DFT results

## zircon (ZrSiO4), lanthanum-for-zirconium substitution complexed with a fluorine-for-oxygen substitution, charge -1, spin 1/2, about Cs symmetry, nucleus: F with 1 Si at 1.65 Å, 1 Zr at 2.38 Å and 1 La at 2.54 Å, part of the defect, 2.38 Å from the atom with the most spin
r²SCAN on HSE06 geometries results
remark: this charge is never the stable one
local spin population from Voronoi analysis: 0.031 electrons

## 4H-SiC, scandium-for-silicon substitution complexed with a boron-for-carbon substitution, 4H polytype, charge -1, spin 1/2, on the hexagonal site of C and the quasi-cubic site of Si, about Cs symmetry, nucleus: Si with 3 C at 1.88 to 1.89 Å and 1 B at 1.90 Å, 1.9 Å from the atom with the most spin, mean of 2 alike
DD-PBE0 on HSE06 geometries results
local spin population from Voronoi analysis: 0.011 electrons

## α-quartz SiO2, lithium interstitial complexed with a gallium-for-silicon substitution, charge -1, spin 1/2, about C1 symmetry, nucleus: Si with 4 O at 1.58 to 1.64 Å, 3.39 Å from the atom with the most spin
DD-PBE0 on HSE06 geometries results
remark: this charge is never the stable one
local spin population from Voronoi analysis: 0.002 electrons

## zinc blende GaP, titanium-for-gallium substitution, charge 0, spin 1/2, about D2 symmetry, nucleus: Ti with 4 P at 2.42 to 2.43 Å, part of the defect and with the most spin
DD-PBE0 on HSE06 geometries results
local spin population from Voronoi analysis: 0.889 electrons